DFT results

formula & space group & functional & energy of mixing from Ta2SnO6 and Nb2SnO6 in the C2/c structure [meV/atom] \\
\hline
TaNbSnO$_{6}$ & C2 & PBEsol0+SOC & 0.363 \\